Simulation summary

Calculations on Ba5Ag2Bi [#140] with r2SCAN meta-GGA yield a calculated fundamental gap including spin–orbit effects of 0.00 eV.